Q: What does r2SCAN give for copper indium antimonide (Cu6InSb) (No. 187)?
A: The density is 9.068 g/cm³, the mean distance to the nearest neighbour is 2.608 Å, the lattice constant a is 5.548 Å, the lattice constant c is 4.244 Å and the mean distance from the Cu site to its 12 nearest neighbours is 2.706 Å.

Q: What does r2SCAN give for HgZn3Se3Te (R3m)?
A: The density is 6.140 g/cm³, the mean distance to the nearest neighbour is 2.488 Å, the lattice constant a is 4.171 Å, the lattice constant c is 41.00 Å and the mean distance from the Hg site to its 4 nearest neighbours is 2.680 Å.

Q: What does r²SCAN+rVV10 give for Ge2SSe3 (C2/m)?
A: The density is 5.138 g/cm³, the mean distance to the nearest neighbour is 2.496 Å, the lattice constant a is 13.66 Å, the lattice constant b is 3.554 Å, the lattice constant c is 12.28 Å and the β of the conventional cell is 116.1 °.

Task: estimate the r2SCAN result for ScZr2Mg (I-4m2).
Answer: density 4.586 g/cm³, mean distance to the nearest neighbour 3.173 Å, lattice constant a 4.487 Å, lattice constant c 9.054 Å and mean distance from the Mg site to its 12 nearest neighbours 3.182 Å